First-principles data

Formula  Symmetry  System  Theory  Remark  Result
Al3Ni2  R-3m  (10-11) surface, 7.1 Å film  DFT (PBEsol)  -  surface formation energy 1.6 J/m^2
trigonal MoSTe  P-3m1  As_S center, under -0.8% of biaxial strain in the (0001) plane (on the ordered crystal's own axes), 1 in 8  PBE+D3(BJ)  -  substitutional energy 1.6 eV
W2MoSi6  C2/m  -  vdW-DF-cx  -  density of electronic states g(E) within roughly 0.4 eV on either side of the Fermi level 0.121 states/eV per atom
trigonal InGa2SbAs2  P3m1  Zn_Ga center (next to 1 As and 3 Sb), 1 in 8  PBEsol+D3(BJ)  doubtful: it includes the strain energy of another functional's geometry  substitutional energy 0.5 eV
tetragonal TaNbTe8  P422  -  DFT (PBE)  doubtful: the cell and its end members may not have kept one structure  energy of mixing ΔE_mix (reference states: TaTe4 and NbTe4, both in space group P4/mcc) -0.653 meV/atom
trigonal WMoS3Se  P3m1  Cl_S center (site 2 of 3), 16.7% Cl  PBE+D3(BJ)  -  lattice constant a 3.173 Å; c 12.47 Å; average distance from the dopant site to its 3 nearest neighbors 2.582 Å; volumetric strain based on volume per atom 1.070 %
Hf2Nb3CN4  Immm  -  SevenNet-0 (machine-learned potential)  -  volume per atom 12 Å³ per atom
monoclinic ZrTi3S2O6  C2/m  -  DFT (PBE)  doubtful: the cell and its end members may not have kept one structure  energy of mixing ΔE_mix (reference states: ZrTi3O8 and ZrTi3S8, both in space group Cmmm) 178.4 meV/atom